Computed values

At the ωB97M-V//ωB97X-D3(BJ) level, gas-phase negative ion formation via e⁻ + NbOF3 → NbOF2 + F⁻ (remark: not checked against measurements) shows a thermodynamic threshold energy at 0 K of 2.84 eV.

According to r²SCAN, the boron-phosphorus pair (B_Si–P_Si) in beta-Si3N4 (charge 0, C1 symmetry, local vibrational mode: the highest of 6, mostly of atoms other than the defect's P and B, in a phonon gap) has a fraction of the mode's kinetic energy on a nearby N atom of 0.22, a mode kinetic energy fraction on N at 1.56 Å from the defect's B of 0.13, a mode kinetic energy fraction on N at 1.58 Å from the defect's B of 0.06, a mode kinetic energy fraction on the defect B of 0.05, a mode kinetic energy fraction on N at 1.67 Å from the defect's P of 0.03 and a fraction of the mode's kinetic energy on a nearby Si atom of 0.02.